DFT results

[ωB97M-V//ωB97X-D3(BJ)] gaseous Ti(SH)2, name: bis(sulfanyl)titanium: Ti 3d share of the orbital emptied by vertical ionization = 62 %, Ti 4s share of the orbital emptied by vertical ionization = 29 %, root-mean-square radius of the orbital emptied by vertical ionization = 1.5 Å
[ωB97M-V//ωB97X-D3(BJ)] gaseous TiCl2(NH2), name: amidodichlorotitanium: Ti 3d share of the orbital emptied by vertical ionization = 79 %, Ti 4s share of the orbital emptied by vertical ionization = 12 %, share of the orbital emptied by vertical ionization that lies outside the free atoms' occupied shells = 6 %, root-mean-square radius of the orbital emptied by vertical ionization = 1.2 Å
[ωB97M-V//ωB97X-D3(BJ)] gaseous TiF2(NMe2), name: (dimethylamido)difluorotitanium: Ti 3d share of the orbital emptied by vertical ionization = 76 %, Ti 4s share of the orbital emptied by vertical ionization = 16 %, share of the orbital emptied by vertical ionization that lies outside the free atoms' occupied shells = 5 %, root-mean-square radius of the orbital emptied by vertical ionization = 1.2 Å
[ωB97M-V//ωB97X-D3(BJ)] gaseous TiH2, name: titanium dihydride: Ti 3d share of the orbital emptied by vertical ionization = 57 %, Ti 4s share of the orbital emptied by vertical ionization = 36 %, share of the orbital emptied by vertical ionization that lies outside the free atoms' occupied shells = 4 %, root-mean-square radius of the orbital emptied by vertical ionization = 1.4 Å
[ωB97M-V//ωB97X-D3(BJ)] gaseous TiCl(OH)2, name: chlorodihydroxotitanium: Ti 3d share of the orbital emptied by vertical ionization = 78 %, Ti 4s share of the orbital emptied by vertical ionization = 13 %, share of the orbital emptied by vertical ionization that lies outside the free atoms' occupied shells = 6 %, root-mean-square radius of the orbital emptied by vertical ionization = 1.1 Å
[ωB97M-V//ωB97X-D3(BJ)] gaseous TiBr3, name: titanium tribromide: Ti 3d share of the orbital emptied by vertical ionization = 81 %, Ti 4s share of the orbital emptied by vertical ionization = 9 %, share of the orbital emptied by vertical ionization that lies outside the free atoms' occupied shells = 6 %, root-mean-square radius of the orbital emptied by vertical ionization = 1.1 Å
[ωB97M-V//ωB97X-D3(BJ)] gaseous TiCl(NMe2), name: chloro(dimethylamido)titanium: Ti 3d share of the orbital emptied by vertical ionization = 58 %, Ti 4s share of the orbital emptied by vertical ionization = 35 %, share of the orbital emptied by vertical ionization that lies outside the free atoms' occupied shells = 4 %, root-mean-square radius of the orbital emptied by vertical ionization = 1.5 Å
[ωB97M-V//ωB97X-D3(BJ)] gaseous TiCl2(OtBu), name: (tert-butoxo)dichlorotitanium: Ti 3d share of the orbital emptied by vertical ionization = 79 %, Ti 4s share of the orbital emptied by vertical ionization = 12 %, share of the orbital emptied by vertical ionization that lies outside the free atoms' occupied shells = 6 %, root-mean-square radius of the orbital emptied by vertical ionization = 1.2 Å